compound & symmetry & system & theory & remark & highest Γ-point phonon frequency [1/cm] \\
\hline
L12 Pt$_{3}$Ag & Pm-3m, cubic & -0.8% uniaxial strain along [001] & PET-OMat-S (machine-learned potential) & without LO-TO splitting & 188 \\